- ThCr2Si2-type LaCo2P2 in I4/mmm, no spin: WC (remark: doubtful: it includes the strain energy of another functional's geometry) ΔE vs. the FM-initialized calculation 3.95 meV per Co atom
- In4Al2N5Sb in Cm: PET-MAD-S 1.6 (machine-learned potential) cell volume per atom 17 Å^3/atom
- TeSeMoO<sub>9</sub> in No. 38: rSCAN (remark: doubtful) density of states within about 0.4 eV of the Fermi energy 0.221 states/eV per atom
- MnTiO3 in R3c, at 2.5 GPa: PBEsol magnetic moment per atom 1.0 μ_B/atom
- HfTi<sub>2</sub>VO<sub>8</sub> in No. 8: r2SCAN computed band-gap energy 0.9 eV
- AlGaSb<sub>2</sub> in No. 156: optB88-vdW cell volume per atom 30 Å^3/atom
- Cd<sub>4</sub>HgS<sub>5</sub> in No. 82: PBEsol stiffness matrix element C13 54.86 GPa, stiffness matrix element C33 73.81 GPa, stiffness matrix element C44 25.89 GPa
- Al<sub>4</sub>PAs<sub>3</sub> in No. 156: LDA stiffness matrix element C13 37.80 GPa, stiffness matrix element C33 160.8 GPa, stiffness matrix element C44 34.86 GPa, VRH Poisson's ratio 0.267, estimated Vickers hardness (empirical correlation) 6.478 GPa, aggregate compressional wave velocity V<sub>P</sub> 6.231 km s⁻¹